LDA run on Sn2Ni3Cu2(0 0 1) surface (#12), 4.8 Å thin film (remark: doubtful: it includes the strain energy of another functional's geometry) finished: surface energy γ = 1.67 J m-2
revPBE run on ZrSi (zirconium monosilicide), (010) slab, about 10 Å thick, with platinum in place of the outermost zirconium finished: electronic DOS in a window of about ±0.2 eV centered on the Fermi energy = 0.479 states/eV per atom